* Hg₄STe₃ in Pmm2, neutral Hᵢ, supercell size: 32 atoms: PBEsol maximum host-atom displacement Δr_max 0.842 Å
* WN in P63mc, neutral B interstitial, 36-atom cell: PBE maximum host-atom displacement Δr_max 1.181 Å
* SiC in Amm2, neutral Hᵢ, +3% biaxial strain in the (001) plane of the ordered structure, 32-atom supercell: PBEsol maximum host-atom displacement Δr_max 0.620 Å
* Si in R3̄m, neutral Oᵢ, (111)-oriented, in-plane biaxial strain of -2%, supercell size 32 atoms: PBEsol maximum host-atom displacement Δr_max 0.415 Å
* α-WO₃ in P4/nmm, neutral Oᵢ, supercell size: 32 atoms: PBEsol maximum host-atom displacement Δr_max 0.039 Å
* AlGaF₆ in R3̄, neutral Gaᵢ, supercell size: 32 atoms: PBE maximum host-atom displacement Δr_max 0.207 Å
* galena (PbS) in Fm-3m, neutral F interstitial, 32-atom cell: PBEsol maximum host-atom displacement Δr_max 0.273 Å
* ScAl₃C₃ in P6₃/mmc, neutral Alᵢ, supercell size: 42 atoms: r2SCAN maximum host-atom displacement Δr_max 0.390 Å
* Co in Fm3̄m, neutral Cᵢ, supercell size: 27 atoms: PBEsol maximum host-atom displacement Δr_max 0.097 Å
* NbAsP in C2/m, neutral Nb-on-P antisite, 36-atom cell: PBEsol maximum host-atom displacement Δr_max 0.301 Å
* In₃GaTe₄ in P3m1, neutral Oᵢ, supercell size: 32 atoms: PBE+D3(BJ) maximum host-atom displacement Δr_max 0.386 Å
* milotaite (PdSbSe), neutral Nᵢ, supercell size: 24 atoms: PBEsol maximum host-atom displacement Δr_max 0.343 Å
* Rb₂SnBr₃Cl₃ in Fmm2, neutral Clᵢ, supercell size: 36 atoms: r2SCAN maximum host-atom displacement Δr_max 0.494 Å
* BCT-ZnO, neutral Liᵢ, (001)-oriented, in-plane biaxial strain of +3%, supercell size 32 atoms: PBEsol maximum host-atom displacement Δr_max 0.289 Å
* SnSi₅ in P31m, neutral Hᵢ, supercell size: 36 atoms: PBE maximum host-atom displacement Δr_max 0.459 Å
* BN in P6̄m2, neutral Nᵢ, supercell size: 48 atoms: rev-vdW-DF2 maximum host-atom displacement Δr_max 0.769 Å
* InGa₃Al₂N₆ in Cm, neutral Nᵢ, supercell size: 24 atoms: PBE maximum host-atom displacement Δr_max 0.643 Å
* Pt₂Sn₃ in P6₃/mmc, neutral Nᵢ, supercell size: 30 atoms: PBEsol maximum host-atom displacement Δr_max 0.300 Å
* tetragonal SrTiO3 in I4/mcm, neutral Li interstitial, 40-atom cell: PBEsol maximum host-atom displacement Δr_max 0.343 Å
* BaTiO3 in Amm2, neutral O vacancy (next to 1 Ti), 30-atom cell: PBE maximum host-atom displacement Δr_max 0.333 Å
* NaH6TeO6F in R3, neutral H interstitial, 30-atom cell: PBE maximum host-atom displacement Δr_max 0.715 Å
* SnC in P6₃mc, neutral Liᵢ, supercell size: 48 atoms: r2SCAN maximum host-atom displacement Δr_max 0.087 Å
* SiO₂ in P1, neutral Oᵢ, supercell size: 24 atoms: PBEsol maximum host-atom displacement Δr_max 0.875 Å
* orthorhombic PtSi in Pnma, neutral N interstitial, 32-atom cell: PBE maximum host-atom displacement Δr_max 0.643 Å